{"compound": "Al2O3-covered In0.5Ga0.5As(110)", "system": "Ga atom (bonded to 1 F at 2.02 Å and 3 As at 2.43 to 2.50 Å; bonded to the added F; 1.4 Å into the In0.5Ga0.5As from the interface) at a Ga dangling bond (backed by three As) with added F (charge 0; 0.6 Å into the In0.5Ga0.5As from the interface) in a stack", "method": "r²SCAN ΔSCF on HSE06 geometries", "remark": "atoms' shifts narrowly missed their lab check; one small model of the interface; the alloy is an ordered stand-in", "Ga 2p core-level shift (CLS) referenced to the same atom in the defect-free cell [eV]": 0.81}
{"compound": "amorphous gallium-zinc oxide (1:1 Ga:Zn)", "system": "metal with a share of the trapped electrons at interstitial H (charge -1; with two electrons trapped on metals)", "method": "HSE06 ΔSCF on r²SCAN geometries", "remark": "not checked against measurements; a learned potential made the glass; without the cell's charged background, about 0.2 eV higher per unit of positive charge; some sites may ionize in a larger cell; most sites include a lasting rearrangement of the glass", "Ga 2p binding energy minus its mean value in the defect-free film (averaged over 38 Ga sites) [eV]": -0.58, "minimum Ga 2p core-level shift (CLS) across 38 Ga sites, referenced to the mean Ga binding energy in the defect-free film [eV]": -1.17, "E_b(Ga 2p, highest of 38 Ga sites) − E_b(Ga 2p, defect-free film mean) [eV]": 0.05, "Zn 2p binding energy minus its mean value in the defect-free film (averaged over 27 Zn sites) [eV]": -0.16, "minimum Zn 2p core-level shift (CLS) across 27 Zn sites, referenced to the mean Zn binding energy in the defect-free film [eV]": -0.79, "E_b(Zn 2p, highest of 27 Zn sites) − E_b(Zn 2p, defect-free film mean) [eV]": 0.65}
{"compound": "amorphous In-Ga-Zn-O (In:Ga:Zn = 1:4:1)", "system": "nearest metal to an H on metal at an O vacancy holding two H (charge 0)", "method": "HSE06 ΔSCF on r²SCAN geometries", "remark": "not checked against measurements; a learned potential made the glass; some sites include a lasting rearrangement of the glass", "Ga 2p binding energy minus its mean value in the defect-free film (averaged over 11 Ga sites) [eV]": -0.16, "minimum Ga 2p core-level shift (CLS) across 11 Ga sites, referenced to the mean Ga binding energy in the defect-free film [eV]": -0.57, "E_b(Ga 2p, highest of 11 Ga sites) − E_b(Ga 2p, defect-free film mean) [eV]": 0.12, "1-standard-deviation spread of the Ga 2p XPS chemical shift over the 11 sites at which that atom is gallium [eV]": 0.21}
{"compound": "monoclinic zirconia", "system": "substitutional gallium on the zirconium site neighboring substitutional fluorine on the oxygen site, charge 0, on the O site with 3 Zr at 2.05 to 2.16 Å, atom: Ga with 5 O at 1.91 to 2.06 Å and 1 F at 2.32 Å, part of the defect", "method": "PBEsol ΔSCF on r²SCAN geometries", "remark": "such values missed their lab check, which had only other elements", "Ga 2p core-level shift with respect to Ga_Zr in the -1 charge state [eV]": 0.37}
{"compound": "4H-silicon carbide", "space_group": "P63mc, #186", "system": "substitutional gallium on the silicon site neighboring substitutional chlorine on the carbon site, 4H polytype, charge 0, on the Si site with 4 C at 1.89 to 1.90 Å and the C site with 4 Si at 1.88 to 1.90 Å, atom: Ga with 3 C at 1.93 to 1.94 Å and 1 Cl at 2.35 Å, part of the defect", "method": "r²SCAN ΔSCF", "remark": "such values missed their lab check, which had only other elements", "Ga 2p core-level shift with respect to Ga_Si in the -1 charge state [eV]": 1.40, "Ga 2p BE shift due to initial-state effects, relative to the Ga-on-Si defect at q = -1 [eV]": 1.37, "final-state contribution to the Ga 2p core-level shift relative to Ga on the Si site in charge state -1 [eV]": 0.03}
{"compound": "amorphous indium-gallium oxide (1:1 In:Ga)", "system": "Ga atom (with a share of the trapped electrons; neighbours O at 1.84, 1.94 and 2.02 Å; nearest metal In at 2.79 Å; 4.09 Å from the defect) at an O vacancy holding one H (charge -1; as H on metal; the missing O was bonded to 1 In and 2 Ga; nearest metals Ga at 1.7 Å, In at 2.0 Å, Ga at 3.0 Å, Ga at 3.5 Å and Ga at 3.5 Å)", "method": "LAK ΔSCF on r²SCAN geometries", "remark": "not checked against measurements; a learned potential made the glass; it may ionize in a larger cell; metals trap two of the electrons, and in HSE06 such forms are almost never as stable as charge +1; includes a lasting rearrangement of the glass; without the cell's charged background, about 0.2 eV higher per unit of positive charge", "core-electron binding energy shift ΔCEBE of Ga 2p from the Ga mean in the defect-free film [eV]": -0.86}
{"compound": "amorphous In-Ga-Zn-O (In:Ga:Zn = 2:3:1)", "system": "Ga atom (with a share of the trapped electrons; neighbours O at 1.82, 1.88 and 1.94 Å; nearest metal Zn at 2.45 Å; 1.28 Å from the defect) at an O vacancy (charge 0; the missing O was bonded to 1 In, 1 Ga and 2 Zn; nearest metals Ga at 1.3 Å, Zn at 1.8 Å, Zn at 1.9 Å, In at 2.4 Å and In at 3.3 Å)", "method": "HSE06 ΔSCF on r²SCAN geometries", "remark": "not checked against measurements; a learned potential made the glass", "core-electron binding energy shift ΔCEBE of Ga 2p from the Ga mean in the defect-free film [eV]": -0.26}
{"compound": "amorphous In-Ga-Zn-O (In:Ga:Zn = 2:1:1)", "system": "Ga atom (with a share of the trapped electrons; neighbours O at 1.85, 1.85 and 1.99 Å; nearest metal Ga at 2.41 Å; 1.76 Å from the defect) at an O vacancy with one H 2.2 Å away (charge -1; as H on metal; the missing O was bonded to 1 In and 2 Ga; the metals nearest to the vacant site are Ga at 1.0 Å, Ga at 1.8 Å, In at 2.7 Å, In at 3.0 Å and Zn at 3.4 Å)", "method": "LAK ΔSCF on r²SCAN geometries", "remark": "not checked against measurements; a learned potential made the glass; metals trap two of the electrons, and in HSE06 such forms are almost never as stable as charge +1; without the cell's charged background, about 0.2 eV higher per unit of positive charge", "core-electron binding energy shift ΔCEBE of Ga 2p from the Ga mean in the defect-free film [eV]": -0.57}
{"compound": "amorphous In-Ga-Zn oxide (In:Ga:Zn = 3:2:1)", "system": "Ga atom (neighbours O at 1.87, 1.87 and 1.95 Å; H at 1.61 and 2.00 Å; nearest metal Zn at 3.17 Å; 1.61 Å from the defect) at an O vacancy holding two H (charge 0; as two H on metals; the missing O was bonded to 1 In, 1 Ga and 1 Zn; nearest metals Ga at 1.8 Å, Zn at 1.9 Å, In at 2.2 Å, Ga at 3.2 Å and Ga at 3.5 Å)", "method": "r²SCAN ΔSCF", "remark": "not checked against measurements; a learned potential made the glass", "core-electron binding energy shift ΔCEBE of Ga 2p from the Ga mean in the defect-free film [eV]": -0.14}
{"compound": "amorphous gallium-zinc oxide (5:1 Ga:Zn)", "system": "Ga atom (with a share of the trapped electrons; neighbours O at 1.90, 1.93 and 2.04 Å; nearest metal Ga at 2.51 Å; 2.11 Å from the defect) at an O vacancy holding one H (charge -1; as H on metal; the missing O was bonded to 3 Ga; nearest metals Ga at 1.6 Å, Ga at 2.1 Å, Ga at 2.2 Å, Zn at 3.2 Å and Ga at 3.6 Å)", "method": "HSE06 ΔSCF on r²SCAN geometries", "remark": "not checked against measurements; a learned potential made the glass; metals trap two of the electrons; without the cell's charged background, about 0.2 eV higher per unit of positive charge", "core-electron binding energy shift ΔCEBE of Ga 2p from the Ga mean in the defect-free film [eV]": -0.24}
{"compound": "HfO2 on InGaZnO4 (both amorphous)", "system": "Ga atom (bonded to 5 O at 1.88 to 2.05 Å; 2.4 Å from the defect's centre; 2.6 Å into the amorphous InGaZnO4 from the interface) at an O vacancy (charge +2; 0.9 Å into the amorphous InGaZnO4 from the interface) in a stack", "method": "HSE06 ΔSCF", "remark": "atoms' shifts narrowly missed their lab check; one small model of the interface; includes a wider rearrangement of the stack", "Ga 2p chemical shift from the average binding energy in the bulk-like region of the amorphous InGaZnO4 in the absence of the defect [eV]": 0.42}
{"compound": "amorphous indium-gallium oxide (1:2 In:Ga)", "system": "Ga atom (neighbours O at 1.84, 1.92, 1.96 and 2.21 Å; H at 1.58 Å; nearest metal Ga at 3.14 Å; 1.58 Å from the defect) at an O vacancy holding two H (charge 0; as two H on metals; the missing O was bonded to 2 In and 1 Ga; nearest metals Ga at 1.9 Å, Ga at 2.7 Å, In at 2.9 Å, Ga at 3.2 Å and In at 3.3 Å)", "method": "r²SCAN ΔSCF", "remark": "not checked against measurements; a learned potential made the glass", "core-electron binding energy shift ΔCEBE of Ga 2p from the Ga mean in the defect-free film [eV]": -0.75}
{"compound": "SiO2 on the polar faces of GaN", "system": "Ga atom (bonded to 3 N at 1.85 to 1.87 Å; 0.0 Å from the defect's centre; 1.1 Å into the GaN from the interface at the Ga face (0001) of GaN) at a Ga dangling bond (backed by three N) (charge +1; 1.1 Å into the GaN from the interface at the Ga face (0001) of GaN) in a stack", "method": "PBEsol ΔSCF on HSE06 geometries", "remark": "atoms' shifts narrowly missed their lab check; one small model of the interface", "Ga 2p binding energy shift referenced to the average in the interior of defect-free GaN [eV]": 1.20, "ΔE_init(Ga 2p) relative to the mean binding energy inside defect-free GaN [eV]": 1.19, "screening contribution to the Ga 2p core-level shift, referenced to the average inside the GaN without the defect [eV]": 0.01}
{"compound": "amorphous In-Ga-Zn-O (In:Ga:Zn = 1:2:1)", "system": "Ga atom (neighbours O at 1.97, 1.99, 2.00 and 2.00 Å; H at 1.57 Å; nearest metal Ga at 2.99 Å; 1.57 Å from the defect) at interstitial H (charge -1; as H on metal; nearest metals Ga at 1.6 Å, Ga at 2.7 Å, Ga at 2.9 Å, Zn at 3.2 Å and Zn at 3.4 Å)", "method": "LAK ΔSCF on r²SCAN geometries", "remark": "not checked against measurements; a learned potential made the glass; usually not the lowest form at this charge; without the cell's charged background, about 0.2 eV higher per unit of positive charge", "core-electron binding energy shift ΔCEBE of Ga 2p from the Ga mean in the defect-free film [eV]": -0.06}
{"compound": "amorphous gallium-zinc oxide (2:1 Ga:Zn)", "system": "Ga atom (neighbours O at 1.84, 1.89 and 1.89 Å; H at 1.56 Å; nearest metal Zn at 3.15 Å; 1.56 Å from the defect) at an O vacancy holding two H (charge 0; as two H on metals; the missing O was bonded to 2 Ga and 1 Zn; nearest metals Ga at 2.0 Å, Zn at 2.0 Å, Ga at 2.3 Å, Ga at 3.2 Å and Ga at 3.2 Å)", "method": "r²SCAN ΔSCF", "remark": "not checked against measurements; a learned potential made the glass", "core-electron binding energy shift ΔCEBE of Ga 2p from the Ga mean in the defect-free film [eV]": -0.20}
{"compound": "a-Ga2O3", "system": "Ga atom (neighbours O at 1.85, 1.87, 1.87 and 1.90 Å; nearest metal Ga at 2.97 Å; 2.41 Å from the defect) at interstitial H (charge +1; as a hydroxyl; nearest metals Ga at 2.4 Å, Ga at 2.7 Å, Ga at 3.1 Å, Ga at 3.3 Å and Ga at 3.3 Å)", "method": "r²SCAN ΔSCF", "remark": "not checked against measurements; a learned potential made the glass; without the cell's charged background, about 0.2 eV higher per unit of positive charge", "core-electron binding energy shift ΔCEBE of Ga 2p from the Ga mean in the defect-free film [eV]": 0.70}